According to ωB97M-V/C-PCM//B3LYP-D4 with no outer waters, the aqueous equilibrium [SiO2(OH)2]²⁻ + H4SiO4 ⇌ [SiO(H2SiO4)(OH)2]²⁻ + H2O (ligand, in any protonation state: silicate) (remark: not checked against measurements, and ωB97M-V/SMD's mean absolute error on binding constants is 8.1 log units) has a base-10 logarithm of the equilibrium constant at 25 °C of 13.1. At the LC-ωPBE-D3(BJ)/SMD//B3LYP-D4 with no outer waters level, the aqueous speciation reaction [MoF(OH)$_{3}$(H$_{2}$O)$_{2}$] + HF = [MoF$_{2}$(OH)$_{2}$(H$_{2}$O)$_{2}$] + H$_{2}$O (remark: not checked against measurements, and ωB97M-V/SMD's mean absolute error on binding constants is 8.1 log units) shows a base-10 logarithm of the equilibrium constant at 25 °C of 8.2. At the ωB97M-V/SMD//B3LYP-D4 with no outer waters level, the aqueous equilibrium [SiO(OH)3]⁻ + C2H5NO2 ⇌ [Si(C2H3NO2)(OH)3]⁻ + H2O (ligand, in any protonation state: acetohydroxamate) (remark: not checked against measurements, and ωB97M-V/SMD's mean absolute error on binding constants is 8.1 log units) shows a base-10 logarithm of the equilibrium constant at 25 °C of 4.5 and a standard Gibbs free energy change for the reaction at 25 °C of -26.0 kJ/mol. At the r2SCAN-D4/SMD//B3LYP-D4 with 12 explicit outer waters level, the reaction [MoO$_{3}$(O$_{2}$)]²⁻ + H$_{2}$O$_{2}$ ⇌ [MoO$_{2}$(O$_{2}$)$_{2}$]²⁻ + H$_{2}$O in aqueous solution (ligand, in any protonation state: peroxide) (remark: not checked against measurements, and ωB97M-V/SMD's mean absolute error on binding constants is 1.8 log units) shows a base-10 logarithm of the equilibrium constant at 25 °C of 5.8. At the ωB97M-V/SMD//B3LYP-D4 with no outer waters and a literature proton hydration energy level, the aqueous equilibrium [NbO(OH)4(H2O)]⁻ + Cl⁻ + H⁺ ⇌ [NbOCl(OH)3(H2O)]⁻ + H2O (remark: not checked against measurements, and ωB97M-V/SMD's mean absolute error on binding constants is 8.1 log units) shows a base-10 logarithm of the equilibrium constant at 25 °C of 10.1 and a standard Gibbs free energy change for the reaction at 25 °C of -57.5 kJ/mol. According to PBE0-D3(BJ)/SMD//B3LYP-D4 with no outer waters, the aqueous equilibrium [MoO2F4]²⁻ + HF ⇌ [MoOF5(OH)]²⁻ (remark: not checked against measurements, and ωB97M-V/SMD's mean absolute error on binding constants is 8.1 log units) has a base-10 logarithm of the equilibrium constant at 25 °C of -13.0. At the r2SCAN-D4/SMD//B3LYP-D4 with 12 explicit outer waters level, the aqueous speciation reaction [Sn(OH)$_{4}$(H$_{2}$O)$_{2}$] + H$_{2}$O$_{2}$ = [Sn(HO$_{2}$)(OH)$_{3}$(H$_{2}$O)$_{2}$] + H$_{2}$O (ligand, in any protonation state: peroxide) (remark: not checked against measurements, and ωB97M-V/SMD's mean absolute error on binding constants is 1.8 log units) shows a base-10 logarithm of the equilibrium constant at 25 °C of -0.2. At the r2SCAN-D4/SMD//B3LYP-D4 with 12 explicit outer waters level, the reaction of [Zr(OH)$_{4}$(H$_{2}$O)$_{2}$] with H⁺ and Cl⁻ in water to give [ZrCl(OH)$_{3}$(H$_{2}$O)$_{2}$] and H$_{2}$O (remark: not checked against measurements, and ωB97M-V/SMD's mean absolute error on binding constants is 1.8 log units) shows a base-10 logarithm of the equilibrium constant at 25 °C of -0.1. According to ωB97M-V/SMD//B3LYP-D4 with no outer waters, the reaction [Sb(OH)$_{3}$] + C$_{2}$H$_{4}$O$_{2}$ ⇌ [Sb(C$_{2}$H$_{3}$O$_{2}$)(OH)$_{2}$(H$_{2}$O)] in aqueous solution (ligand, in any protonation state: acetate) (remark: not checked against measurements, and ωB97M-V/SMD's mean absolute error on binding constants is 8.1 log units) has a base-10 logarithm of the equilibrium constant at 25 °C of -1.7 and a standard Gibbs free energy change for the reaction at 25 °C of 9.5 kJ/mol. At the ωB97M-V/C-PCM//B3LYP-D4 with no outer waters level, the aqueous equilibrium [Hf(OH)4(H2O)2] + C3H7NO2 ⇌ [Hf(C3H6NO2)(OH)3(H2O)] + 2 H2O (ligand, in any protonation state: L-alaninate) (remark: not checked against measurements, and ωB97M-V/SMD's mean absolute error on binding constants is 8.1 log units) shows a base-10 logarithm of the equilibrium constant at 25 °C of 9.9. According to PBE0-D3(BJ)/SMD//B3LYP-D4 with 12 explicit outer waters, the aqueous equilibrium [Ge(OH)5]⁻ + C2H5NO2 ⇌ [Ge(C2H4NO2)(OH)4]⁻ + H2O (ligand, in any protonation state: glycinate) (remark: not checked against measurements, and ωB97M-V/SMD's mean absolute error on binding constants is 1.8 log units) has a base-10 logarithm of the equilibrium constant at 25 °C of 4.1. According to ωB97M-V/C-PCM//B3LYP-D4 with no outer waters, the aqueous equilibrium [Si(OH)4] + C6H8O7 ⇌ [Si(C6H6O7)(OH)2(H2O)] + H2O (ligand, in any protonation state: citrate) (remark: not checked against measurements, and ωB97M-V/SMD's mean absolute error on binding constants is 8.1 log units) has a base-10 logarithm of the equilibrium constant at 25 °C of -4.2.